Compound	Case	Theory	Remark	Result
amorphous Ga-Zn oxide (Ga:Zn = 1:5)	Zn atom (neighbours O at 1.89, 1.90 and 1.91 Å; nearest metal Ga at 2.88 Å; 2.32 Å from the defect) at an O vacancy (charge +2; the missing O was bonded to 1 Ga and 3 Zn; nearest metals Zn at 2.3 Å, Zn at 2.4 Å, Zn at 2.5 Å, Ga at 3.1 Å and Zn at 3.4 Å)	LAK on r2SCAN geometries	such values missed their lab check; a learned potential made the glass; includes a lasting rearrangement of the glass	quadrupole coupling C_Q of ⁶⁷Zn 56.1 MHz; field-gradient asymmetry η 0.17
amorphous InZnO_x (In/Zn = 1/2)	Zn atom (bonded to 5 O at 2.04 to 2.25 Å), pristine, quenched model 7	r2SCAN with semicore states	such values missed their lab check; a learned potential made the glass	quadrupole coupling C_Q of ⁶⁷Zn 14.7 MHz
amorphous InZnO_x (In/Zn = 1/5)	Zn atom (bonded to 4 O; 2.74 Å from the defect) at interstitial H (charge +1; as a hydroxyl; nearest metals Zn at 2.4 Å, Zn at 2.4 Å, Zn at 2.5 Å, In at 2.7 Å and Zn at 2.7 Å)	HSE06 on r2SCAN geometries	such values missed their lab check; a learned potential made the glass	quadrupole coupling C_Q of ⁶⁷Zn 13.0 MHz
amorphous GaZnO_x (Ga/Zn = 1/2)	Zn atom (bonded to 4 O; 3.36 Å from the defect) (the lower in coupling of 2 such) at an O vacancy holding one H (charge +1; as H on metal; the missing O was bonded to 1 Ga and 3 Zn; nearest metals Ga at 1.7 Å, Zn at 2.2 Å, Zn at 2.3 Å, Zn at 2.6 Å and Zn at 3.4 Å)	LAK on r2SCAN geometries	such values missed their lab check; a learned potential made the glass	quadrupole coupling C_Q of ⁶⁷Zn -14.4 MHz
amorphous InGaZnO_x (In/Ga/Zn molar ratio 2/1/3)	Zn atom (bonded to 3 O and 1 H; to 4 O without the defect; 1.68 Å from the defect) at an O vacancy holding two H (charge 0; as two H on metals; the missing O was bonded to 1 Ga and 3 Zn; nearest metals Zn at 1.9 Å, Zn at 2.0 Å, Zn at 2.5 Å, Ga at 3.2 Å and Zn at 3.3 Å)	r²SCAN	such values missed their lab check; a learned potential made the glass	quadrupole coupling C_Q of ⁶⁷Zn 11.8 MHz; field-gradient asymmetry η 0.14
amorphous InGaZnO_x (In/Ga/Zn molar ratio 1/3/6)	Zn atom (neighbours O at 1.94, 1.97 and 2.05 Å; H at 1.62 Å; nearest metal Ga at 3.10 Å; 1.62 Å from the defect) at an O vacancy with one H 3.6 Å away (charge -1; as H on metal; the missing O was bonded to 4 Zn; the metals nearest to the vacant site are Zn at 1.6 Å, In at 1.6 Å, Zn at 1.9 Å, Zn at 3.3 Å and Zn at 3.5 Å)	r²SCAN	such values missed their lab check; a learned potential made the glass; metals trap two of the electrons, and in HSE06 such forms are almost never as stable as charge +1	quadrupole coupling C_Q of ⁶⁷Zn 10.6 MHz; field-gradient asymmetry η 0.07
amorphous GaZnO_x (Ga/Zn = 2/1)	Zn atom (bonded to 4 O; 2.05 Å from the defect) at an O vacancy (charge +2; the missing O was bonded to 2 Ga and 1 Zn; nearest metals Ga at 1.9 Å, Ga at 2.0 Å, Zn at 2.0 Å, Zn at 3.2 Å and Ga at 3.3 Å)	HSE06 on r2SCAN geometries	such values missed their lab check; a learned potential made the glass; includes a lasting rearrangement of the glass	quadrupole coupling C_Q of ⁶⁷Zn 22.4 MHz
amorphous GaZnO_x (Ga/Zn = 1/1)	Zn atom (bonded to 4 O at 1.86 to 2.11 Å), pristine, quenched model 4	LAK on r2SCAN geometries	such values missed their lab check; a learned potential made the glass	quadrupole coupling C_Q of ⁶⁷Zn -32.7 MHz
amorphous InGaZnO_x (In/Ga/Zn molar ratio 3/2/1)	Zn atom (bonded to 4 O and 1 H; to 5 O without the defect; 2.24 Å from the defect) at an O vacancy with one H 2.0 Å away (charge -1; as H on metal; the missing O was bonded to 3 In and 1 Ga; the metals nearest to the vacant site are Ga at 1.8 Å, In at 1.8 Å, In at 2.2 Å, In at 2.4 Å and Ga at 3.8 Å)	r²SCAN	such values missed their lab check; a learned potential made the glass; it may ionize in a larger cell; metals trap two of the electrons, and in HSE06 such forms are almost never as stable as charge +1	quadrupole coupling C_Q of ⁶⁷Zn -24.7 MHz; field-gradient asymmetry η 0.60
amorphous InZnO_x (In/Zn = 1/3)	Zn atom (bonded to 4 O; 2.87 Å from the defect) at an O vacancy with one H 3.9 Å away (charge -1; as H on metal; the missing O was bonded to 1 In and 3 Zn; the metals nearest to the vacant site are Zn at 1.5 Å, Zn at 1.7 Å, Zn at 1.8 Å, Zn at 2.6 Å and Zn at 2.9 Å)	HSE06 on r2SCAN geometries	such values missed their lab check; a learned potential made the glass; metals trap two of the electrons, and in HSE06 such forms are almost never as stable as charge +1	quadrupole coupling C_Q of ⁶⁷Zn -21.4 MHz
amorphous InGaZnO_x (In/Ga/Zn molar ratio 1/2/1)	Zn atom (bonded to 4 O; 3.10 Å from the defect) at an O vacancy holding one H (charge +1; as H on metal; the missing O was bonded to 1 In and 2 Ga; nearest metals Ga at 1.7 Å, In at 2.7 Å, Ga at 2.9 Å, Ga at 3.0 Å and Zn at 3.1 Å)	r²SCAN	such values missed their lab check; a learned potential made the glass	quadrupole coupling C_Q of ⁶⁷Zn -28.6 MHz; field-gradient asymmetry η 0.64
amorphous InZnO_x (In/Zn = 2/1)	Zn atom (bonded to 4 O at 1.92 to 2.09 Å), pristine, quenched model 4	LAK on r2SCAN geometries	such values missed their lab check; a learned potential made the glass	quadrupole coupling C_Q of ⁶⁷Zn 32.6 MHz
amorphous InGaZnO_x (In/Ga/Zn molar ratio 5/1/6)	Zn atom (bonded to 5 O; 3.98 Å from the defect) at an O vacancy holding two H (charge 0; as two H on metals; the missing O was bonded to 4 Zn; nearest metals Zn at 1.9 Å, Zn at 1.9 Å, Zn at 1.9 Å, Zn at 2.2 Å and Ga at 3.5 Å)	HSE06 on r2SCAN geometries	such values missed their lab check; a learned potential made the glass; the sign means little, as η is near 1	quadrupole coupling C_Q of ⁶⁷Zn -19.4 MHz
amorphous InGaZnO_x (In/Ga/Zn molar ratio 1/3/2)	Zn atom (bonded to 4 O; 3.38 Å from the defect) at interstitial H (charge -1; as a hydroxyl; nearest metals Ga at 2.4 Å, Ga at 2.7 Å, Ga at 2.7 Å, In at 2.7 Å and In at 2.8 Å)	HSE06 on r2SCAN geometries	such values missed their lab check; a learned potential made the glass; metals trap two of the electrons, and in HSE06 such forms are almost never as stable as charge +1; the sign means little, as η is near 1	quadrupole coupling C_Q of ⁶⁷Zn -17.8 MHz
amorphous InGaZnO_x (In/Ga/Zn molar ratio 1/1/4)	Zn atom (bonded to 4 O at 1.88 to 2.04 Å), pristine, quenched model 5	LAK on r2SCAN geometries	such values missed their lab check; a learned potential made the glass	quadrupole coupling C_Q of ⁶⁷Zn -25.8 MHz